Simulation summary

[r2SCAN+rVV10] Si(110)/YScO3(110) interface, fit 4: work of separation = 1.83 J/m², closest atomic contact across the interface = 1.68 angstrom, interface dipole = 2.51 eV
[r2SCAN+rVV10] P63/mmc Ti(0001) on F-43m GaSb(111)B, fit 3 (remark: this method failed a lab check: work of separation): work of separation = 3.15 J/m²
[r2SCAN+rVV10] P21/m HfS3(001) on P63/mmc InSe(0001): work of separation = 0.288 J/m², closest atomic contact across the interface = 3.63 angstrom, interface dipole = -0.0655 eV
[r2SCAN+rVV10] NiSi2(111)/BeO(11-20) interface (remark: this method failed a lab check: work of separation): work of separation = 0.442 J/m²